Task: estimate the DFT (LDA) result for a sheet of Ge2SeTe (two layers, turned 180°, Se over Te).
Answer: binding energy per unit area between the two layers 0.360 J/m²